Simulation summary

When the etch step (*O)2Si(OH)2 + HF(g) + NH3(g) → (*O)SiF(OH)2 + *OH + NH3(g) (HF breaking the Si-O back bond, with NH3 as the proton's relay) on amorphous SiO2 with 4.1 OH per nm² (at a site where one Si atom starts bonded to O at 1.60, O at 1.63, O at 1.64, O at 1.64 Å, 1.45 nm² cell) is calculated with r2SCAN+rVV10 (remark: not checked against measurements; a proton is already shared or passed in the adsorbed state; one patch of a glass that a learned potential made; one site of one small amorphous model; the surface is metastable, as it has a lower form), the initial-state coadsorption energy E_coads for both molecules (negative values indicate binding) is -1.83 eV.